Calculated properties

the reaction AlH2(dmap)* → AlH(dmap)* + H* on Ni(111), dmap: 1-dimethylamino-2-propoxide
functional: r2SCAN+rVV10//rev-vdW-DF2
remark: the same calculation in rev-vdW-DF2 missed its lab check; no saddle, as the path falls straight to the products; further bonds break past the saddle; the top lies below the separated reactants or products
energy of the proposed path's top above the adsorbed reactant: -0.03 eV
energy of the proposed path's top relative to the gas-phase reactant: -2.77 eV